formula, symmetry, system, functional, calculated minimum direct band gap [eV]
CaZrF6, R-3, on the lattice of CaTiF6, Hartree-Fock, 19.15